DFT results

Compound; Symmetry; Functional; Calculated band gap [eV]
MgAl2GeN4; I-42m, #121; DD-RSH-CAM; 5.36
L11 PtAg; R-3m; hybrid DFT (HSE06); 0.00